{"formula": "cubic tantalum trialuminide (TaAl3)", "sg": "Fm-3m", "xc": "r2SCAN+SOC", "DOS within ~0.2 eV of EF [states/eV per atom]": 0.893, "mean Fermi speed [10⁵ m/s]": 3.566}
{"formula": "tetragonal Ir2PdSi2", "sg": "P4/mbm", "xc": "rMS-RPBEl", "DOS within ~0.2 eV of EF [states/eV per atom]": 0.336}
{"formula": "A15 Ta3Sn", "xc": "OFR2", "DOS within ~0.2 eV of EF [states/eV per atom]": 1.133}
{"formula": "monoclinic Ru2CuAl6", "sg": "C2/m", "case": "at 5 GPa", "xc": "PBEsol", "DOS within ~0.2 eV of EF [states/eV per atom]": 0.203}